Computed values

Calculations on the point defect Cl_S in Cs₂CdS₂ (cesium cadmium sulfide) in Ibam, no. 72 (1 in 12) with HSE06 hybrid DFT (remark: doubtful: the result may have an error that comes from the set-up or the analysis) yield a mean dopant–neighbour distance over the 2 closest atoms of 3.292 angstrom. With r2SCAN+D3(BJ), we obtain for the point defect Bi_Hg in montroydite (HgO) (12.5% Bi) (remark: doubtful) a mean dopant–neighbour distance over the 2 closest atoms of 2.208 angstrom. Calculations on the point defect O_H in perovskite LiNiH₃ (1 in 24) with DFT (PBEsol) yield a mean dopant–neighbour distance over the 2 closest atoms of 1.829 angstrom and a change in average atomic volume of 2.476 %. Calculations on the point defect Sc_Ag in AgNCO in Cmcm, no. 63 (12.5% Sc) with r2SCAN+rVV10 yield a mean dopant–neighbour distance over the 2 closest atoms of 2.080 angstrom. Calculations on Al substituting for O in LiLa2FeO6 in R-3 (1 in 24) with HSE06 hybrid DFT (remark: not the ground state) yield a mean dopant–neighbour distance over the 2 closest atoms of 1.803 angstrom and a change in average atomic volume of 11.84 %. Calculations on S substituting for O (site 1 of 3) in YIrO5 in C2/c (1 in 20) with DFT (PBEsol) yield a mean dopant–neighbour distance over the 2 closest atoms of 2.279 angstrom and a change in average atomic volume of -3.628 %. With r2SCAN meta-GGA, we obtain for the point defect B_O in cubic perovskite SrFeO₃ (1 in 24) a mean dopant–neighbour distance over the 2 closest atoms of 1.362 angstrom and a change in average atomic volume of 8.754 %. Calculations on S substituting for O (2-fold site) in Ni2V2O7 in C2/m (1 in 21) with r2SCAN meta-GGA (remark: doubtful: the cells may differ in a second way, such as a distortion that only some of them made, so their differences needn't come from the stated change) yield a mean dopant–neighbour distance over the 2 closest atoms of 2.317 angstrom.